r2SCAN+D3(BJ) gives the point defect Va(Al)^{×} in TiNbRu4Al2 [R-3m, No. 166] (32-atom simulation cell) (remark: doubtful) an average DOS within approximately ±0.4 eV of the Fermi level of 0.623 states/eV per atom.

WC predicts that the point defect As(In)^{×} (site 1 of 6) in In6PAs3Sb2 [P3m1, No. 156] (36-atom simulation cell) has an average DOS within approximately ±0.4 eV of the Fermi level of 0.490 states/eV per atom.

DFT (PBE) predicts that ZrV2CN2 [P3m1, No. 156] has an average DOS within approximately ±0.4 eV of the Fermi level of 0.649 states/eV per atom.

DFT (PBEsol) predicts that a neutral Ta vacancy in TaMoC2 [P-6m2] (36-atom cell) has an average DOS within approximately ±0.4 eV of the Fermi level of 0.466 states/eV per atom.

PBE+D3(BJ) predicts that Mo substituting for Nb in SbNbS4 [P-6m2] (1 in 4) has an average DOS within approximately ±0.4 eV of the Fermi level of 0.486 states/eV per atom.

revTPSS gives the point defect Sc(Zr) in ZrMo2 Laves phase (1 in every 8 substituted) an average DOS within approximately ±0.4 eV of the Fermi level of 0.670 states/eV per atom.

DFT (PBE) gives P substituting for C in HfZrCN [R3m] (1 in 7) an average DOS within approximately ±0.4 eV of the Fermi level of 0.252 states/eV per atom.

vdW-DF-C09 predicts that substitutional vanadium on the Ti site in MAX-phase Ti2CGe (1 in every 16 substituted) has an average DOS within approximately ±0.4 eV of the Fermi level of 0.448 states/eV per atom.

DFT (PBE) gives the point defect Va(Ag)^{×} (10-fold site) in BaAg4Sb2 [R-3m, No. 166] (28-atom simulation cell) an average DOS within approximately ±0.4 eV of the Fermi level of 0.190 states/eV per atom.

DFT (r2SCAN) gives the point defect Zr(Ta) in HfTa2C3 [C2/m, No. 12] (1 in every 10 substituted) an average DOS within approximately ±0.4 eV of the Fermi level of 0.256 states/eV per atom.

DFT (PBE) gives Cu7Au2Zn3 [P321, No. 150] an average DOS within approximately ±0.4 eV of the Fermi level of 0.293 states/eV per atom and a Cu3Zn–Au3Zn mixing energy (P-6m2 endmembers as reference) of -14.17 meV/atom.

DFT (r2SCAN) gives TiAl2 [P21/m] an average DOS within approximately ±0.4 eV of the Fermi level of 0.637 states/eV per atom.

DFT (r2SCAN) predicts that the point defect Cu(Pt) (next to 4 Mn, 6 Ni and 2 Pt) in MnFePtNi5 [Pmm2, No. 25] (1 in every 4 substituted) has an average DOS within approximately ±0.4 eV of the Fermi level of 0.506 states/eV per atom, a spin polarisation of the electronic states near the Fermi level of -40.12 %, a total magnetic moment per cell of 42.45 Bohr magnetons and a largest on-site spin moment of 3.651 Bohr magnetons.

DFT (LDA) gives the point defect Pd(Ni) in TiNiSi2 [P4/mmm, No. 123] (1 in every 8 substituted) an average DOS within approximately ±0.4 eV of the Fermi level of 0.526 states/eV per atom.

DFT (LDA) gives the point defect Zr(i)^{×} in ZrTe2 [P-3m1, No. 164] (27-atom supercell at -0.75% (0001) epitaxial strain) an average DOS within approximately ±0.4 eV of the Fermi level of 0.411 states/eV per atom.

DFT (PBEsol) gives HfTi4N5 [R-3m] an average DOS within approximately ±0.4 eV of the Fermi level of 0.394 states/eV per atom.

DFT (r2SCAN) gives the point defect Va(Co)^{×} (next to 2 Co, 2 Pt and 6 Si) in Co2PtPdSi4 [Pm, No. 6] (32-atom simulation cell) an average DOS within approximately ±0.4 eV of the Fermi level of 0.279 states/eV per atom.

DFT (r2SCAN) predicts that the point defect Va(B)^{×} in AlB2-type MnB2 (24-atom simulation cell) has an average DOS within approximately ±0.4 eV of the Fermi level of 0.260 states/eV per atom, a total magnetic moment per cell of 0.002 Bohr magnetons and a largest on-site spin moment of 2.973 Bohr magnetons.

DFT (PBEsol) predicts that a neutral In-on-P antisite in rock-salt InP [Fm-3m] (32-atom cell) has an average DOS within approximately ±0.4 eV of the Fermi level of 0.382 states/eV per atom.

PBE+D3(BJ) predicts that the point defect Se(S) (site 2 of 3) in LiTi3S6 [P-3m1, No. 164] (1 in every 18 substituted) (remark: doubtful) has an average DOS within approximately ±0.4 eV of the Fermi level of 0.359 states/eV per atom.

SCAN predicts that the point defect Zn(Pd) in TiPdAlAs [Pmn2_1, No. 31] (25% Zn doping) has an average DOS within approximately ±0.4 eV of the Fermi level of 0.632 states/eV per atom.

DFT (LDA) predicts that TiTa2Co9 [Cmmm, No. 65] has an average DOS within approximately ±0.4 eV of the Fermi level of 1.220 states/eV per atom.

DFT (PBE) gives TaWSi4 [Cmmm] an average DOS within approximately ±0.4 eV of the Fermi level of 0.253 states/eV per atom.

SCAN gives the point defect Bi(Mo) in Mg2MoN2Cl [P-6m2, No. 187] (1 in every 4 substituted) an average DOS within approximately ±0.4 eV of the Fermi level of 0.203 states/eV per atom.